Compound & Functional & Remark & Reaction energy with each species adsorbed separately [eV] \\
\hline
RhH(CO)$_4$(ads) → Rh(CO)$_4$(ads) + H(ads) on the Rh(111) surface & RPBE//rev-vdW-DF2 & this method puts whole depositions too far uphill; a bond is so stretched that an adsorbate may be little more than its pieces; a ligand is bound by another atom than usual & -0.82 \\